Simulation summary

At the PBEsol level, the (001) face of orthorhombic nickel germanide (Pnma, No. 62) (11.5-Å-thick slab) shows a mean density of states in a window of roughly ±0.2 eV centred on E$_F$ of 0.459 states/eV per atom.